DFT results

Task: estimate the r2SCAN meta-GGA result for Na2O7S2 (P-1).
Answer: formation energy -1.75 eV per atom
In the lab, it shows a formation enthalpy of -1.8138 eV/atom (298 K).

Task: estimate the r²SCAN+rVV10 result for RbK4CuO2Se (P4/mmm).
Answer: field gradient Vzz (O) 5.30 ×10²¹ V/m², field gradient's asymmetry (O) 0.00, quadrupole coupling size (O) 3.28 MHz, highest NQR line (O) 0.985 MHz, field gradient Vzz (Se) 2.32 ×10²¹ V/m² and field gradient's asymmetry (Se) 0.00

Task: estimate the r²SCAN+rVV10 result for calcium lanthanum scandium selenide (CaLa2ScSe4) (P2/m).
Answer: colour CIELAB (L*) 45, colour CIELAB (a*) 7, colour CIELAB (b*) 12 and colour CIELAB (C*) 14

Q: What does r²SCAN+rVV10 give for P4Si2Sr3 (C2/c)?
A: The electron mass (along b) is 0.24 m_e, the electron mass (at 7° from a) is 0.38 m_e and the electron mass (at 7° from the normal to the ab plane) is 2.5 m_e.